{"compound": "Si dangling bond (backed by two Ge and one Si) with added CH3 near the interface of HfO2/SiO2 on Si0.75Ge0.25(001) strained to Si", "system": "d = 0.6 Å from interface 4 into Si0.75Ge0.25, lower Si0.75Ge0.25(001)/SiO2 interface", "method": "hybrid DFT (HSE06)", "remark": "one site in one model; the site was built around H, so may be tight; a lower structure may be missing; not checked against measurements", "E_bind (>0 = bound) relative to free CH3•, charge 0 before and after [eV]": 2.07, "binding energy (positive if bound) relative to a free CH3 radical (Fermi level at the VBM of Si0.75Ge0.25) [eV]": 2.07, "binding energy (positive if bound) relative to a free CH3 radical (Fermi level at mid-gap of Si0.75Ge0.25) [eV]": 2.07, "binding energy (positive if bound) relative to a free CH3 radical (Fermi level at the CBM of Si0.75Ge0.25) [eV]": 1.65}